Formula  Theory  Resistance-area product [fΩ m²]
Σ17(530) Mo grain boundary doped interstitially with O at position 1  r2SCAN (CP2K, on a learned potential's structure, transmission mesh ang: 130)  0.952
Σ5(310) grain boundary in Mo with O at interstitial site 1, C at interstitial site 3 and substitutional C at the tight site  r2SCAN (our DFT code, on a learned potential's structure)  2.376
a Σ5(310) grain boundary in Cu with O in hole 1  r2SCAN (our DFT code, on a learned potential's structure)  0.946
(10-13) boundary between ruthenium grains with S inserted in cavity 1 and O in cavity 3  LDA (CP2K, on a learned potential's structure)  0.694
a Σ3(111) grain boundary in Mo with S for its tight atom  LDA (CP2K, on a learned potential's structure, grid ry: 600, mesh ang: 28, transmission mesh ang: 130)  1.245
a (20-21) grain boundary in Ru with C in hole 1 and C in hole 2  r2SCAN (our DFT code, on a learned potential's structure)  0.855
(10-14) boundary between ruthenium grains with interstitial oxygen impurities in cavities 1 and 3  LDA (CP2K, on a learned potential's structure)  0.774
a Σ5(310) grain boundary in Cu  LDA (SIESTA, unrelaxed, basis: double-ζ polarised, mesh ang: 24, transmission mesh ang: 130)  0.149
Σ17(410) boundary in copper whose small-volume substitutional site is occupied by carbon  r2SCAN (CP2K, on a learned potential's structure, mesh ang: 28, transmission mesh ang: 130)  0.5
(11-23) grain-boundary interface in ruthenium  LDA (CP2K, unrelaxed, basis: double-ζ polarised, transmission mesh ang: 100)  0.652
4-fold supercell of the copper Σ3(111) grain boundary containing an open-site vacancy and substitutional sulfur on the compressed site  r2SCAN (our DFT code, on a learned potential's structure, transmission mesh ang: 130)  0.736
Rh Σ9(221) grain boundary with B, O and S at interstitial sites 1, 2 and 3 respectively  r2SCAN (our DFT code, on a learned potential's structure, mesh ang: 28, transmission mesh ang: 130)  0.859
Ru (10-11) GB with O segregated to interstice 1, C to the expanded substitutional site and S to the compressed substitutional site  r2SCAN (our DFT code, on a learned potential's structure)  1.712
Σ3(111) twin boundary in W with F occupying interstitial position 1  r2SCAN (CP2K, on a learned potential's structure, mesh ang: 28, transmission mesh ang: 130)  1.495
Mo Σ3(111) grain boundary  r2SCAN (our DFT code, on a learned potential's structure, lead ang: 32, mesh ang: 28, transmission mesh ang: 130)  0.77
Co Σ11(113) GB + F_Co at the loose site  r2SCAN (our DFT code, mesh ang: 32, transmission mesh ang: 130)  2.190
rhodium Σ19(331) boundary with N incorporated interstitially at position no. 1  LDA (CP2K, on a learned potential's structure, grid ry: 600, mesh ang: 28, transmission mesh ang: 130)  0.694
a (10-12) grain boundary in Ru with S in hole 1  r2SCAN (CP2K, on a learned potential's structure, mesh ang: 28, transmission mesh ang: 130)  0.949
Σ17(530) Mo grain boundary doped interstitially with C at position 1  LDA (SIESTA, on a learned potential's structure, single-ζ)  0.733
Σ5(310) grain boundary in Mo with C in hole 1 and C in hole 3 and S for its roomy atom, in a 3-fold cell  LDA (CP2K, on a learned potential's structure, mesh ang: 28, transmission mesh ang: 130)  1.079